First-principles data

Compound, Space group, Case, Theory, Result
CdZnS2, P3m1, -, PET-MAD-S 1.6+D3(BJ) (machine-learned potential), formation enthalpy -0.9 eV per atom
MoSeTe, -, "atomically thin sheet, bilayer, 180° twist, Te on top of Se", HSE06@PBE, calculated min. direct gap 1.401 eV
tetragonal CrS4V, I-4, "(1,1) superlattice", MACE-MPA-0 (machine-learned potential), formation enthalpy -0.5 eV per atom
monoclinic AgAuNbSc2Ta, Cm, "(1,1) superlattice", r2SCAN meta-GGA, calculated bandgap energy 0.0 eV